Q: What does DD-r2SCAN give for Ir at the Si position in alpha-quartz silicon(IV) oxide (space group P3_221, trigonal) (spin magnetic moments of 2 and 3 μB in charge states +1 and 0, respectively, metastable in charge state +1)?
A: The mass-weighted displacement ΔQ between charge states +1 and 0 is 4.31 amu^½ Å and the peak atomic displacement for the +1/0 charge-state pair is 0.33 Å.

Q: What does HISS give for a C–Zn defect pair (C_{Si}–Zn_{Si}) in diamond cubic elemental silicon (net magnetization 2 μB (q = 0), 1 μB (q = -1)) (remark: the spin is unsure)?
A: The mass-weighted displacement ΔQ between charge states 0 and -1 is 1.61 amu^½ Å and the peak atomic displacement for the 0/-1 charge-state pair is 0.11 Å.

Q: What does r²SCAN give for Fe on Hf's site in monoclinic HfO2 (space group P21/c) (net spin 4 μB at charge 0 and 5 μB at charge -1) (remark: the spin is unsure)?
A: The mass-weighted displacement ΔQ between charge states 0 and -1 is 2.56 amu^½ Å and the peak atomic displacement for the 0/-1 charge-state pair is 0.20 Å.

Q: What does DD-r2SCAN give for Y on Si's site in β-Si3N4 (space group P63/m) (net spin 2 μB at charge +1 and 1 μB at charge 0) (remark: it has rearranged away from the named sites)?
A: The mass-weighted displacement ΔQ between charge states +1 and 0 is 1.42 amu^½ Å and the peak atomic displacement for the +1/0 charge-state pair is 0.15 Å.

Q: What does r²SCAN give for vanadium (V, which isn't a vacancy) on Si's site in 4H-SiC (space group P63mc) (on the quasi-cubic site of Si, net spin 0 μB at charge +1 and 1 μB at charge 0)?
A: The mass-weighted displacement ΔQ between charge states +1 and 0 is 0.57 amu^½ Å and the peak atomic displacement for the +1/0 charge-state pair is 0.05 Å.